the rhombohedral LuBiTe3(01-18) surface [R3m] was studied in r²SCAN+rVV10, where its surface energy equals 0.49 J/m².